Computed values

A Hf atom (bonded to 7 O at 2.08 to 2.36 Å; 2.0 Å from the defect's centre; 6.8 Å into the amorphous HfO2 from the interface) at an O vacancy (charge +2; 5.3 Å into the amorphous HfO2 from the interface) in a stack of Si(001) with an overlayer of HfO2 was studied in HSE06 (remark: one small model of the interface; includes a wider rearrangement of the stack; atoms move off their sites; the defect has rebonded away from its first site), where its ground-state intrinsic atomic orbital charge q_IAO of Hf equals 1.61 e.
Within HSE06, a Hf atom (bonded to 6 O at 1.92 to 2.35 Å; 3.4 Å from the defect's centre; 1.2 Å into the monoclinic HfO2 from the interface) at an O vacancy (charge 0; 3.4 Å into the monoclinic HfO2 from the interface) in a stack of monoclinic HfO2(001) on amorphous SiO2 (remark: one small model of the interface) is found to have a ground-state intrinsic atomic orbital charge q_IAO of Hf of 1.55 e.